Simulation summary

With r2SCAN + spin-orbit coupling, we obtain for electrons in MgCd2O3 [Cc] an absolute Seebeck coefficient S(T = 900 K) at doping level N = 1e+18 cm⁻³ of -442 μV K⁻¹, an absolute Seebeck coefficient S(T = 900 K) at doping level N = 1e+19 cm⁻³ of -256 μV K⁻¹ and an absolute Seebeck coefficient S(T = 900 K) at doping level N = 1e+20 cm⁻³ of -101 μV K⁻¹. Calculations on electrons in AgInS2 [Pna21] with HSE06 + spin-orbit coupling yield an absolute Seebeck coefficient S(T = 900 K) at doping level N = 1e+18 cm⁻³ of -414 μV K⁻¹, an absolute Seebeck coefficient S(T = 900 K) at doping level N = 1e+19 cm⁻³ of -224 μV K⁻¹ and an absolute Seebeck coefficient S(T = 900 K) at doping level N = 1e+20 cm⁻³ of -81 μV K⁻¹.